formula; symmetry; system; method; remark; defect formation energy [eV]
Fe₁₂CoGe₃; No. 221; point defect Co_{Ge}⁰, pure-element reservoirs, 32-atom supercell; DFT-PBEsol; -; 0.5
Na₄CoO₄; No. 2; point defect V_{O}⁰ (site 3 of 4), pure-element reservoirs, 36-atom supercell; N12; "not the ground state; doubtful: it includes the strain energy of another functional's geometry"; 2.7
Ta₄V₂C₃; No. 156; point defect Vac_{C}⁰ (site 2 of 3), pure-element reservoirs, 36-atom supercell; SevenNet-0 (machine-learned potential); -; 1.8
YTl₂BiS₄; No. 10; point defect Bi_{Tl}⁰ (site 1 of 2), pure-element reservoirs, 32-atom supercell; r2SCAN+rVV10; -; 2.1